First-principles data

With r2SCAN shifted to the HSE06 gap, we obtain for monoclinic Sr2NpO5 [C2/c, #15] a refractive index at long wavelengths of 1.92, an electronic permittivity of 3.67, a refractive index at 589 nm of 1.95, a birefringence at long wavelengths of 0.107, a birefringence at 589 nm of 0.108 and a Abbe number of 35.
With r2SCAN+rVV10, we obtain for triclinic CuC10O2N2H8S2 [P-1, #2] a calculated band gap of 1.2 eV.
With r2SCAN, we obtain for monoclinic iron tetraphosphide [P2_1/c, #14] an energy above hull of 66 meV/atom, a cohesive energy of 3.93 eV/atom and a density of 4.18 g/cm³. In experiments on FeP4 (monoclinic, P21/c), the density is 4.13 g/cm³ (298 K, X-ray density).
With r2SCAN, we obtain for hexagonal Li3Nb7O19 [P6_3/m, #176] a volume of 12 Å³/atom.
Calculations on cubic ZrIn3 [Pm-3m, #221] with r2SCAN yield a states at the Fermi level per eV per atom of its element (Zr 4d) of 0.84, a states at the Fermi level per eV per atom of its element (In 5s) of 0.12 and a states at the Fermi level per eV per atom of its element (In 5p) of 0.21.
With r2SCAN, we obtain for monoclinic Ta2NiAs [P2_1/m, #11] a nearest neighbours (Ni–As) of 2.28 Å and a nearest neighbours (Ta–Ni) of 2.58 Å.
With r2SCAN, we obtain for Sr2Pd3Ga4Ge [P-4m2] a reflectance (450 nm) of 55 %, a reflectance (550 nm) of 69 %, a reflectance (633 nm) of 68 % and a reflectance (650 nm) of 68 %.
With r2SCAN, we obtain for Ba2GeO4 [Pnma] a nearest neighbours (Ge–O) of 1.76 Å and a nearest neighbours (Ba–O) of 2.61 Å.